Calculated properties

Q: What does ωB97X-D3(BJ) give for gaseous Sr(OH)⁺ (singlet, cation of: hydroxostrontium)?
A: The Sr-O distance is 2.033 Å.

Task: estimate the ωB97X-D3(BJ) (ωB97X-V for some structures) result for the gas-phase abstraction Ni(tmeda)Cl2 + SiH3 → Ni(tmeda)Cl + SiH3Cl (tmeda: tetramethylethylenediamine).
Answer: activation entropy at 298 K and 1 bar (from separated reactants, doublet path) -167.3 J/(mol K) and zero-point contribution to the activation enthalpy (from separated reactants, doublet path) 6.1 kJ/mol